Q: What does B2GP-PLYP-D3(BJ)//ωB97X-D3(BJ) give for electron-impact cracking of MnH(CO)$_{3}$ gas to MnH(CO)$_{2}$⁺ + CO + 2e⁻ (remark: not checked against measurements; a ground state's spin is unsure; spin-contaminated)?
A: The thermodynamic energy threshold E$_{thr}$ at 0 K is 7.69 eV.

Q: What does ωB97M-V//ωB97X-D3(BJ) give for the gas-phase EI fragmentation pathway RhOI$_{2}$ + e⁻ → RhI$_{2}$ + O⁺ + 2e⁻ (remark: not checked against measurements; a ground state's spin is unsure)?
A: The thermodynamic energy threshold E$_{thr}$ at 0 K is 17.09 eV.

Q: What does r2SCAN-D4//ωB97X-D3(BJ) give for the gas-phase ion-pair formation e⁻ + LaH(vinyl)2 → LaH(vinyl)⁺ + C2H3⁻ + e⁻ (remark: not checked against measurements)?
A: The thermodynamic energy threshold E$_{thr}$ at 0 K is 7.90 eV.

Task: estimate the B2GP-PLYP-D3(BJ)//ωB97X-D3(BJ) result for electron-impact ion-pair formation from gas-phase SiCl$_{3}$(NSi$_{2}$H$_{6}$) yielding SiCl$_{3}$⁻ and rearranged NSi$_{2}$H$_{6}$⁺ (remark: not checked against measurements).
Answer: thermodynamic energy threshold E$_{thr}$ at 0 K 7.87 eV

Task: estimate the B2GP-PLYP-D3(BJ)//ωB97X-D3(BJ) result for the polar dissociation of an isolated POI molecule to PI⁺ and O⁻ by electron impact (remark: not checked against measurements).
Answer: thermodynamic energy threshold E$_{thr}$ at 0 K 13.40 eV

Q: What does r2SCAN-D4//ωB97X-D3(BJ) give for SiHI⁻ formation by electron attachment to gas-phase SiHI$_{2}$ with loss of a neutral iodine atom (remark: not checked against measurements)?
A: The thermodynamic energy threshold E$_{thr}$ at 0 K is 0.54 eV.

Task: estimate the PBE0-D3(BJ)//ωB97X-D3(BJ) result for the gas-phase dissociative ionization e⁻ + Cu(acac)(NH3) → Cu(acac)⁺ + NH3 + 2 e⁻ (acac: acetylacetonato) (remark: not checked against measurements; the double hybrid and the other functionals disagree).
Answer: thermodynamic energy threshold E$_{thr}$ at 0 K 8.67 eV

Task: estimate the r2SCAN-D4//ωB97X-D3(BJ) result for the gas-phase dissociative electron attachment e⁻ + AsH2(NEt2) → AsH(NEt2)⁻ + H (remark: not checked against measurements).
Answer: thermodynamic energy threshold E$_{thr}$ at 0 K 1.83 eV

Q: What does ωB97M-V//ωB97X-D3(BJ) give for electron-impact dissociative attachment of GeBrI$_{3}$ gas forming GeI$_{3}$ and Br⁻ (remark: not checked against measurements)?
A: The thermodynamic energy threshold E$_{thr}$ at 0 K is -0.38 eV.

Q: What does r2SCAN-D4//ωB97X-D3(BJ) give for the gas-phase dissociative ionization e⁻ + RuCl(OH) → RuCl⁺ + OH + 2 e⁻ (remark: not checked against measurements)?
A: The thermodynamic energy threshold E$_{thr}$ at 0 K is 12.02 eV.

Q: What does CCSD(T)//ωB97X-D3(BJ) give for the gas-phase dissociative ionization e⁻ + CuMe → Cu⁺ + CH3 + 2 e⁻ (remark: not checked against measurements)?
A: The thermodynamic energy threshold E$_{thr}$ at 0 K is 10.23 eV.

Q: What does ωB97M-V//ωB97X-D3(BJ) give for the gas-phase EI fragmentation pathway CH$_{3}$CHF$_{2}$ + e⁻ → CH$_{3}$CHF + F⁺ + 2e⁻ (parent molecule: 1,1-difluoroethane)?
A: The thermodynamic energy threshold E$_{thr}$ at 0 K is 22.62 eV.

Q: What does ωB97M-V//ωB97X-D3(BJ) give for the gas-phase dissociative ionization e⁻ + MeSO3H → CH3SO3 + H⁺ + 2 e⁻ (parent molecule: methanesulfonic acid) (remark: not checked against measurements)?
A: The thermodynamic energy threshold E$_{thr}$ at 0 K is 18.06 eV.

Task: estimate the PBE0-D3(BJ)//ωB97X-D3(BJ) result for electron-impact dissociative attachment of HfO(OH)$_{2}$ gas forming Hf(OH)$_{2}$ and O⁻ (remark: not checked against measurements).
Answer: thermodynamic energy threshold E$_{thr}$ at 0 K 5.54 eV

Q: What does PBE0-D3(BJ)//ωB97X-D3(BJ) give for the gas-phase dissociative ionization e⁻ + InMe2(OiPr) → InMe2 + OiPr⁺ (rearranged) + 2 e⁻ (remark: not checked against measurements)?
A: The thermodynamic energy threshold E$_{thr}$ at 0 K is 8.92 eV.

Q: What does B2GP-PLYP-D3(BJ)//ωB97X-D3(BJ) give for electron-impact cracking of SiCl$_{3}$(NiPr$_{2}$) gas to SiCl$_{3}$⁺ + NiPr$_{2}$ + 2e⁻ (remark: not checked against measurements)?
A: The thermodynamic energy threshold E$_{thr}$ at 0 K is 11.96 eV.